DFT results

bare Ru(0001) surface versus a methylated amorphous SiO2 surface used to model SiOCH, with 2.8 Si-CH3 and 1.4 OH per nm², initial uptake of RuO4 after the inhibitor (dimethylamino)trimethylsilane (100 Pa; a full layer wherever it stays), precursor at 10 Pa; transition-state theory on rev-vdW-DF2//r2SCAN+rVV10 (no better than guessing on published processes) (remark: this method missed its lab check on sticking probabilities; first steps on ideal surfaces, not a film's selectivity; one patch of a glass that a learned potential made; the limits are for a further step that takes 1 s or no time; the slab may have a lower form; this approach missed its lab check on selectivity; uptake on Ru(0001) may be too high; uptake on SiOCH is rough); lower bound on the uptake rate on Ru(0001) relative to that on SiOCH at 250 °C, as log10 11.5; lower bound on the uptake rate on Ru(0001) relative to that on SiOCH at 350 °C, as log10 10.3; log10(uptake rate on Ru(0001) / uptake rate on SiOCH) at 250 °C, upper limit 12.7; log10(uptake rate on Ru(0001) / uptake rate on SiOCH) at 350 °C, upper limit 13.3
dissociation of adsorbed CHC into C2* and H* on Si-terminated Mo5Si3(110); rev-vdW-DF2 (remark: not checked against measurements); reaction energy at infinite separation of the adsorbed species 0.90 eV
clean platinum (111) surface, reaction RuCpEt(CO)2 → C9H9O2Ru* + H* (by C-H scission; RuCpEt(CO)2 = dicarbonyl(cyclopentadienyl)(ethyl)ruthenium), 1.07 nm² cell; r2SCAN+rVV10 (remark: not checked against measurements; its electronic state is in doubt); E(adsorbed products) − E(separated reactants) -2.66 eV
the reaction NiCl* → Ni* + Cl* on Ni-terminated δ-Ni2Si(100) (axes b < a < c); harmonic transition-state theory on r2SCAN+rVV10//rev-vdW-DF2 (remark: the same calculation in rev-vdW-DF2 missed its lab check on barriers); log10(k1/s⁻¹), forward step, T = 200 °C 8.9; log10(k1/s⁻¹), forward step, T = 300 °C 9.5; log10(k1/s⁻¹), forward step, T = 400 °C 10.0; base-10 logarithm of the per-site reverse rate constant in s⁻¹ at 300 °C and unit coverages 11.7
vacancy-compensated Sc-doped Pca2₁ Hf0.5Zr0.5O2, Sc on 6.25% of cation sites and vacancies on 1.56% of O sites, (111) film at +2% biaxial strain, one quasi-random Hf15Zr15Sc2O63 cell; PBEsol (remark: not checked against measurements); lattice parameter a 5.275 angstrom; b-axis length 5.071 angstrom; unit-cell edge c 5.104 angstrom
Σ35 (513)[11-2] symmetric tilt grain boundary in fcc Cu; r²SCAN (remark: not checked against measurements); separation energy 3.01 J m⁻²
reaction AlH2(Me-amd)* → AlH2* + Me-amd* on Al-terminated RuAl(100), Me-amd: N,N'-dimethylacetamidinate; r2SCAN+rVV10//rev-vdW-DF2 (remark: the same calculation in rev-vdW-DF2 missed its lab check; the saddle is mainly another motion than the bond's breaking); activation barrier relative to the adsorbed reactant 0.66 eV; Ea,app (from the gas-phase reactant) -2.07 eV
Si-site In in free-standing MoSi2N4 single layer; r2SCAN+rVV10 (remark: a carrier spreads over the cell; such values missed their lab check); (1-/0) acceptor level above the valence band 0.40 eV; (1-/0) acceptor level below the conduction band 1.50 eV; CTL (0/-1) w.r.t. vacuum -5.07 eV
sulfur impurity at the Σ5 (210)[001] symmetric tilt boundary in fcc iridium, substituting for Ir, 1.21 solute atoms per nm²; r²SCAN; smallest distance between an sulfur atom and any iridium atom 2.21 angstrom; sulfur solute charge by Bader partitioning -0.23 e; normal expansion relative to the clean grain boundary -0.02 angstrom
reaction AlCpCl* → Al(Cp)* + Cl* on Al/Ir-terminated IrAl(110); r2SCAN+rVV10//rev-vdW-DF2 (remark: this method puts whole depositions too far uphill); reaction energy at infinite separation of the adsorbed species 0.93 eV
OH/NH-covered β-Si3N4(0001), with 6.0 OH nm⁻² and 6.0 NH nm⁻², Mo(C6H6)2 adsorbed, 1.50 nm² cell; r2SCAN+rVV10 (remark: the slab has a lower form); change in surface dipole moment per simulation cell upon adsorption (positive when its positive end faces outward) 0.63 e Å; shift in the adsorption energy due to zero-point vibrations 0.04 eV; ΔS_ads^harm at 250 °C, 1 bar -166 J/(mol K)
a shorted capacitor of polar (Pca21) Hf0.5Zr0.5O2 (001) between Mo(110) electrodes, 8 cation planes thick, ordered alloy, at +1% biaxial strain, bcc Mo strained to fit the film, abrupt single-domain model, polarization counted from cubic fluorite, planes counted from the interface that the polarization points away from; r2SCAN+rVV10 (remark: not checked against measurements); Fermi-level density of states of cation layer 7 0.012 per eV per cation; Fermi-level density of states of cation layer 8 0.17 per eV per cation
B/P co-doped amorphous silica (3 B and 2 P per 14 Si, Si28B6P4O75 supercell), reaction P-O + H2O → P-OH + H-O of one molecule with one P-O bond, at one 1.57 Å bond picked as typical, with the attacked P bonded to 4 O, and the leaving O to 1 P and 1 Si at an angle of 127° to the bond, with the molecule beside it, before it reacts; r2SCAN+rVV10 (remark: the glass is a bond-switching model; other bonds change too); P–O distance (attacked atom to leaving atom) 1.56 angstrom; distance between the attacked P and the O of the molecule 3.17 angstrom; interatomic distance between the reacting molecule's O and the migrating H 1.03 angstrom; O(leaving)–H(transferred) distance 3.76 angstrom
single Mn atom on suspended graphene with a one-ring pore (six C atoms removed) and N substituted at its 6 rim sites; rev-vdW-DF2 on r2SCAN+rVV10 geometries (remark: the same calculation in r2SCAN+rVV10 missed its lab check); maximum binding energy over all sites, relative to the free atom (positive = bound) 4.25 eV; most favorable site energy, adatom on the perfect sheet as reference -4.05 eV
Si-N cleavage reaction in the SiN_x wet etch by aqueous HCl (model cluster Si(NH2)2(OH)-NHSiH3), 3 further explicit waters, etchant at 1 mol/L, its parts already together, associative path; B3LYP-D4/C-PCM (remark: this method missed its lab check; probably overstates the barrier, as another protonated group would leave first; ωB97M-V's Si-N barriers are far below those from measured etch rates); free energy difference at 25 °C between the two points that fix the ωB97M-V barrier (upper minus lower) 107.9 kJ mol⁻¹
4H-SiC, P–vacancy defect pair (P_C–V_C), 4H polytype, charge +1, on the C site with 4 Si at 1.89 Å and the C site with 4 Si at 1.88 to 1.90 Å, atom: Si with 2 C at 1.87 Å, 1 P at 2.25 Å and 1 Si at 2.49 Å, 1.7 Å from the defect; PBEsol ΔSCF on r2SCAN geometries (remark: such values missed their lab check; the frozen core may make Si's shifts 10 to 20% too large); Si 2p binding energy shift with respect to the corresponding site in the pristine bulk 0.09 eV; Si 2p core-level shift with respect to the site-averaged pristine bulk value 0.11 eV
InGaZnO4 in a low-density amorphous state at 4.75 g/cm³, O atom (bonded to 2 In and 1 Zn at 1.94 to 2.11 Å), defect-free, quenched sample 6; r2SCAN with semicore states (remark: such values missed their lab check; a learned potential made the glass); ¹⁷O NMR quadrupolar coupling parameter C_Q 5.59 MHz
GaN, Cd–vacancy defect pair (Cd_Ga–V_N), net spin 1 μB at charge +1 and 0 μB at charge 0; DD-r2SCAN (remark: one charge is never the lowest (negative U)); (0/1+) donor level above the valence band 0.85 eV; (0/1+) donor level below the conduction band 2.84 eV
butanal adsorbed on Si0.5Ge0.5(100)-(2×1), with one H on each dimer atom, coverage 0.82 per nm², reacted: C4H9O (with H from the surface, on Si); RPBE-D3//r2SCAN+rVV10 (remark: not checked against measurements; one random arrangement of the alloy; other products may be lower); E_ads for reactive adsorption from the gas phase (negative if exothermic) -1.63 eV
the aqueous cleavage of the Si-N bond of Si(OH)3-NHSi(CH3)3 (a cluster model of SiCN) by acid hydrolysis with H3O⁺, 3 further explicit waters, etchant at 1 mol/L, associative path; PBE0-D3(BJ)/SMD//B3LYP-D4 (remark: this method missed its lab check); Gibbs free energy of the reactant complex relative to the separated reactants at 25 °C -4.5 kJ mol⁻¹; relative Gibbs energy of the intermediate adduct (25 °C, separated reactants taken as zero) 16.2 kJ mol⁻¹; Gibbs free energy of TS2 (Si–N bond cleavage with 2 H transfers) relative to the separated reactants at 25 °C 36.9 kJ mol⁻¹; Gibbs free energy change from the separated reactants to the product complex at 25 °C -60.2 kJ mol⁻¹
a free-standing (100) film of 4 cation layers cut from tetragonal (P42/nmc) ZrO2, indexed on a 3.6 × 3.6 × 5.2 Å cell, bare; r2SCAN on r2SCAN+rVV10 geometries (remark: not checked against measurements; the film left that phase as it relaxed, and what it became depends on the search); slab energy in excess of the bulk crystal divided by the total area of both surfaces 1.201 J m⁻²; energy with respect to the bulk monoclinic (P21/c) phase 781.0 meV per cation; absolute vacuum-level difference between the two surfaces 0.00 eV
CoSi in P2_13, no. 198, Ti at the Co position (Ti_Co); PBEsol (remark: it's magnetic in only some functionals); Ti defect site moment along the supercell's total magnetic moment 0.00 μ_B
Si(100)-(2×1), with one H on each dimer atom, reaction Si-H* + SiHCl3 → Si-SiHCl2* + HCl, 1.18 nm² cell, gas at 10 Pa; transition-state theory on r2SCAN+rVV10 (remark: this method missed its lab check on sticking probabilities; with estimated vibrations); log10(net TOF / s⁻¹) at 150 °C, without competing reactions -19.3; log10(net TOF / s⁻¹) at 250 °C, without competing reactions -15.5; log10(net TOF / s⁻¹) at 350 °C, without competing reactions -12.9; log10(net TOF / s⁻¹) at 450 °C, without competing reactions -11.0
reaction Rh(Me-amd)(CO)2(g) + 9/4 O2(g) → Rh(s) + 2 CO2(g) + 2 HCN(g) + 2 CO(g) + 3 H2(g) + 1/2 H2O(g), Me-amd: N,N'-dimethylacetamidinate; ωB97M(2) with measured sublimation enthalpies (remark: the same calculation in ωB97M-V missed its lab check); reaction enthalpy at 298 K -6.17 eV
amorphous oxide of In and Zn in the atomic ratio 1:5, O atom (bonded to 2 In and 2 Zn; 3.46 Å from the defect) at an O vacancy (charge 0; the missing O was bonded to 3 In; nearest metals In at 1.8 Å, In at 1.9 Å, In at 2.3 Å, Zn at 3.1 Å and Zn at 3.2 Å); HSE06 on r2SCAN geometries (remark: such values missed their lab check; a learned potential made the glass); ¹⁷O NMR quadrupolar coupling parameter C_Q -2.84 MHz
a-InGaZnO (In:Ga:Zn = 3:1:2), O atom (bonded to 1 In and 2 Zn; 1.86 Å from the defect) at interstitial H (charge -1; as a hydroxyl; nearest metals Zn at 2.4 Å, Zn at 2.4 Å, Zn at 2.6 Å, In at 2.6 Å and In at 2.7 Å); LAK on r2SCAN geometries (remark: such values missed their lab check; a learned potential made the glass; it may ionize in a larger cell; metals trap two of the electrons, and in HSE06 such forms are almost never as stable as charge +1); ¹⁷O NMR quadrupolar coupling parameter C_Q 4.03 MHz
Ne + La system (two neutral atoms in free space), lowest electronic state found, the interaction energy over the bare nuclei's repulsion; scalar-relativistic r2SCAN (remark: not checked against measurements; r2SCAN's free La atom has a configuration that isn't the lowest in CCSD(T)); Coulomb screening function at an internuclear distance of 2.6 Å 6.45e-05; Coulomb screening function at an internuclear distance of 2.8 Å 3.67e-05; Coulomb screening function at an internuclear distance of 3 Å 2.25e-05
atomic Cl adsorbed on bare amorphous Al2O3, coverage 0.90 per nm²; r2SCAN+rVV10 (remark: one small patch, and a learned potential made the glass); shortest Cl_ads–Al_surf bond distance 2.15 angstrom
interstitial Se inside the layer in free-standing monolayer MoSSe (Janus 2H); rev-vdW-DF2 (remark: the same atoms are lower as another defect; not checked against measurements); formation energy for q = 0 with μ_Se = E(bulk Se) 5.95 eV
F on the O site of o-Hf0.5Zr0.5O2 sandwiched between TiN(111) electrodes having 5.6 more O per nm², 2.0 Å from the electrode's outer plane at interface 1, at a site bonded to 2 Hf + 3 Ti, 6.3×10¹³ per cm²; HSE06 (remark: one site in one model; the defect moves or rebonds away from this site; run without spin; not checked against measurements); defect formation energy at the electrode Fermi level, referenced to F2 and O2 molecules 1.32 eV
vacancy-compensated Ca-doped Pca2₁ Hf0.5Zr0.5O2, Ca on 6.25% of cation sites and vacancies on 3.12% of O sites, (001) film at 0% biaxial strain, one quasi-random Hf15Zr15Ca2O62 cell, single domain, axis 1 the long one and 3 along the polarization as counted from fluorite; r2SCAN+rVV10 (remark: not checked against measurements); stiffness matrix element C11 359 GPa; stiffness matrix element C22 371 GPa; stiffness matrix element C33 375 GPa; stiffness matrix element C23 127 GPa; stiffness matrix element C13 118 GPa; stiffness matrix element C12 147 GPa
baddeleyite-type HfO2, Ir interstitial defect (Ir_i), net spin 0 μB at charge +3 and 1 μB at charge +2; r2SCAN + one-dimensional multiphonon theory with HSE06 coupling (remark: a lower electronic state was found; the host also self-traps holes; the repulsion is overstated; such values missed their lab check badly, and real capture can be far faster); σp (direct multiphonon, 300 K, q = +2) 2.5e-20 cm²